Computed values

compound  space group  method  result
Y$_2$ScZn intermetallic  P4mm, tetragonal  r2SCAN  bulk resistivity times mean free path along the axis where the product is largest 67.5 ×10⁻¹⁶ Ω m²
palladium copper silicide (Pd$_3$Cu$_2$Si)  Cmmm, orthorhombic  r2SCAN  bulk resistivity times mean free path along the axis where the product is largest 15.7 ×10⁻¹⁶ Ω m²
Y2FeRh4B4  Fmmm  r2SCAN  bulk resistivity times mean free path along the axis where the product is largest 29.8 ×10⁻¹⁶ Ω m²
strontium manganese palladium arsenide (Sr$_2$MnPd$_3$As$_4$)  P$\bar{4}$m2, tetragonal  r2SCAN  bulk resistivity times mean free path along the axis where the product is largest 161 ×10⁻¹⁶ Ω m²
Sc$_6$IrCu$_5$ intermetallic  Cmmm, orthorhombic  r2SCAN  bulk resistivity times mean free path along the axis where the product is largest 14.4 ×10⁻¹⁶ Ω m²
SrCuZn intermetallic  C2/m, monoclinic  r2SCAN  bulk resistivity times mean free path along the axis where the product is largest 32.1 ×10⁻¹⁶ Ω m²
La$_2$Ni$_5$Zn$_2$ intermetallic  R$\bar{3}$m, rhombohedral  r2SCAN  bulk resistivity times mean free path along the axis where the product is largest 22.1 ×10⁻¹⁶ Ω m²
Y$_3$Zn$_{11}$ intermetallic  Immm, orthorhombic  r2SCAN  bulk resistivity times mean free path along the axis where the product is largest 22.0 ×10⁻¹⁶ Ω m²
Zr$_3$Rh$_2$Pd intermetallic  Cmmm, orthorhombic  r2SCAN  bulk resistivity times mean free path along the axis where the product is largest 10.3 ×10⁻¹⁶ Ω m²
In2Se  P63/mmc  r2SCAN+rVV10  bulk resistivity times mean free path along the axis where the product is largest 33.3 ×10⁻¹⁶ Ω m²
Sc$_2$Pd$_2$Al$_3$ intermetallic  C2/m, monoclinic  r2SCAN  bulk resistivity times mean free path along the axis where the product is largest 26.0 ×10⁻¹⁶ Ω m²
scandium rhodium tin boride (Sc$_2$Rh$_5$SnB$_2$)  P4/mbm, tetragonal  r2SCAN  bulk resistivity times mean free path along the axis where the product is largest 119 ×10⁻¹⁶ Ω m²
VNi3Rh  Cm  r2SCAN  bulk resistivity times mean free path along the axis where the product is largest 13.1 ×10⁻¹⁶ Ω m²; spin polarization of the current 25 %
1T-Nb$_2$CS$_2$  P$\bar{3}$m1, trigonal  r2SCAN+rVV10  bulk resistivity times mean free path along the axis where the product is largest 183 ×10⁻¹⁶ Ω m²
magnesium platinum zinc silicide (Mg$_2$Pt$_2$ZnSi)  Ibam, orthorhombic  r2SCAN  bulk resistivity times mean free path along the axis where the product is largest 23.8 ×10⁻¹⁶ Ω m²
Ir$_2$VGa intermetallic  P4/mmm, tetragonal  r2SCAN  bulk resistivity times mean free path along the axis where the product is largest 15.0 ×10⁻¹⁶ Ω m²
lanthanum iridium germanide (LaIrGe$_2$)  Cmcm, orthorhombic  r2SCAN  bulk resistivity times mean free path along the axis where the product is largest 50.9 ×10⁻¹⁶ Ω m²
SrAcPd2  Amm2  r2SCAN  bulk resistivity times mean free path along the axis where the product is largest 21.2 ×10⁻¹⁶ Ω m²
Cr$_2$FeCo$_9$ intermetallic  P4/mmm, tetragonal  r2SCAN  bulk resistivity times mean free path along the axis where the product is largest 14.3 ×10⁻¹⁶ Ω m²; spin polarization of the current -9 %
Sc$_4$PS$_2$  Cmcm, orthorhombic  r2SCAN  bulk resistivity times mean free path along the axis where the product is largest 28.5 ×10⁻¹⁶ Ω m²
Ti$_4$NbBi$_4$ intermetallic  I4/m, tetragonal  r2SCAN  bulk resistivity times mean free path along the axis where the product is largest 35.0 ×10⁻¹⁶ Ω m²; spin polarization of the current 7 %
Zr$_2$Al$_3$ intermetallic  Fdd2, orthorhombic  r2SCAN  bulk resistivity times mean free path along the axis where the product is largest 29.2 ×10⁻¹⁶ Ω m²
PdCu$_4$Zn intermetallic  C2/m, monoclinic  r2SCAN  bulk resistivity times mean free path along the axis where the product is largest 13.6 ×10⁻¹⁶ Ω m²
TaPd$_{15}$Sn$_4$ intermetallic  P4/mmm, tetragonal  r2SCAN  bulk resistivity times mean free path along the axis where the product is largest 130 ×10⁻¹⁶ Ω m²
CrMn4Ru  C2  r2SCAN  bulk resistivity times mean free path along the axis where the product is largest 50.7 ×10⁻¹⁶ Ω m²
CoRhSn$_4$ intermetallic  I4/mcm, tetragonal  r2SCAN  bulk resistivity times mean free path along the axis where the product is largest 35.2 ×10⁻¹⁶ Ω m²
sodium vanadium telluride (NaVTe$_2$)  C2/m, monoclinic  r2SCAN+rVV10  bulk resistivity times mean free path along the axis where the product is largest 274 ×10⁻¹⁶ Ω m²; spin polarization of the current -4 %
Zr2GaTe  Cmcm  r2SCAN+rVV10  bulk resistivity times mean free path along the axis where the product is largest 51.7 ×10⁻¹⁶ Ω m²
LaCo$_2$AsN  Cmcm, orthorhombic  r2SCAN  bulk resistivity times mean free path along the axis where the product is largest 36.9 ×10⁻¹⁶ Ω m²
EuScAs  I4/mmm  r2SCAN  bulk resistivity times mean free path along the axis where the product is largest 55.7 ×10⁻¹⁶ Ω m²; spin polarization of the current 56 %
silver lead iridium chloride (Ag$_2$PbIrCl$_8$)  P2/m, monoclinic  r2SCAN+rVV10  bulk resistivity times mean free path along the axis where the product is largest 107 ×10⁻¹⁶ Ω m²; spin polarization of the current -76 %
SrAg$_2$Al$_2$ intermetallic  P4/nmm, tetragonal  r2SCAN  bulk resistivity times mean free path along the axis where the product is largest 23.1 ×10⁻¹⁶ Ω m²